With r2SCAN+rVV10, we obtain for wurtzite-structure AlN with 33.3% of its cation sites occupied by Y ((0001) thin film under +1% biaxial strain, one quasirandom Al₃₂Y₁₆N₄₈ supercell, monodomain state) a clamped-ion term e33^(0) of -0.46 C/m2, an e33^int of 2.71 C/m2 and an elastic constant C33 without internal-strain relaxation of 345 GPa.
Calculations on polar orthorhombic (Pca21) HfO2 with Y on 6.25% of the cation sites and compensating vacancies on 1.56% of the O sites (stress-free, one quasi-random Hf30Y2O63 cell, single domain, axis 1 the long one and 3 along the polarization as counted from fluorite) with r2SCAN+rVV10 yield a clamped-ion term e33^(0) of 0.58 C/m2, an e33^int of -1.92 C/m2 and an elastic constant C33 without internal-strain relaxation of 443 GPa.